First-principles data

[r2SCAN + T-matrix and Boltzmann transport] rhombohedral ZnInGaO4 (zinc indium gallium oxide) (R3m), Ir_Zn defect, ordered approximant, net defect charge +3 e, 1×10²⁶ defects/m³, e-ph scattering omitted (remark: this method missed its lab check on dopants that give free carriers; the defect's scattering is probably a little low; the real, disordered material conducts heat much less well): mean phonon relaxation rate due to defect scattering at 0.5 THz = 0.062 ns⁻¹, mean phonon relaxation rate due to defect scattering at 1 THz = 1.4 ns⁻¹, mean phonon relaxation rate due to defect scattering at 1.5 THz = 11 ns⁻¹, mean phonon relaxation rate due to defect scattering at 2 THz = 77 ns⁻¹, mean phonon relaxation rate due to defect scattering at 3 THz = 120 ns⁻¹, mean phonon relaxation rate due to defect scattering at 4 THz = 130 ns⁻¹
[PBEsol (partly with r2SCAN force constants) + T-matrix and Boltzmann transport] 4H-SiC, Na_C defect, 4H, Na on the C(h) site, off-center (interstitial–vacancy-like), q = +2, 1 unpaired electron, 1×10²⁰ cm⁻³, no free-carrier scattering (remark: the same calculation in r2SCAN missed its lab check on dopants that give free carriers; the defect's scattering is probably a little low; leaves out scattering by the defect's spin or reorientation; from a small supercell, whose images affect the defect strongly; rough, as a distortion around the defect is nearly unstable; sensitive to a small gap between the defect's levels): mean phonon relaxation rate due to defect scattering at 2 THz = 3.0 ns⁻¹, mean phonon relaxation rate due to defect scattering at 3 THz = 340 ns⁻¹, mean phonon relaxation rate due to defect scattering at 4 THz = 45 ns⁻¹, mean phonon relaxation rate due to defect scattering at 6 THz = 86 ns⁻¹, mean phonon relaxation rate due to defect scattering at 8 THz = 140 ns⁻¹, mean phonon relaxation rate due to defect scattering at 12 THz = 150 ns⁻¹